Simulation summary

We ran DFT (r2SCAN) on Al_Zr near the a-ZrO2/a-Al2O3 interface (0.7 Å into the amorphous ZrO2 from interface 1, at a site bonded to 7 O) (remark: one site in one model; one charge is only metastable; includes a wider rearrangement of the stack; not converged with the cell's size; the same calculation in HSE06 missed its lab check) and found that its trap energy ET − EV for the 0/-1 transition, with respect to the a-ZrO2 valence band is -0.01 eV.